First-principles data

PBEsol gives ZnCd3Se2S2 (Pm) a mixing energy relative to Zn2SeS and Cd2SeS in the Pmn21 structure of 16.59 meV atom⁻¹.

PET-OMat-S (machine-learned potential) gives ZnCdSeS (Pm) a mixing energy relative to Zn2SeS and Cd2SeS in the Pmn21 structure of 9.777 meV atom⁻¹.